First-principles data

Task: estimate the LC-ωPBE-D3(BJ)/SMD//B3LYP-D4 result for the oxidative attack of Br2 on the Si–Si bond of SiH2(SiH3)–SiH3 (a cluster representing silicon) in water (etchant conc. 1 M, single-step oxidation, 3 added explicit H₂O) (remark: this method missed its lab check; a lower path may exist).
Answer: Gibbs energy barrier at 25 °C (largest rise from the reactants or any minimum reached first) 98.6 kJ/mol and log10 of the Eyring rate per bond in s⁻¹ (25 °C, 1 mol/L of etchant) -4.5

Task: estimate the DLPNO-CCSD(T)/CBS//B3LYP-D4 plus ωB97M-V/SMD solvation result for the cleavage by aqueous HF of the Si–N bond of Si(OH)2-NH in cyclic Si(OH)2NH(SiH2NH), a cluster model for silicon nitride (1 M etchant, +3 explicit H2O, direct reaction, no adduct formed) (remark: this method missed its lab check; ωB97M-V's Si-N barriers are far below those from measured etch rates).
Answer: Gibbs energy barrier at 25 °C (largest rise from the reactants or any minimum reached first, even off the path) 56.9 kJ/mol and log10 of the Eyring rate per bond in s⁻¹ (25 °C, 1 mol/L of etchant) 2.8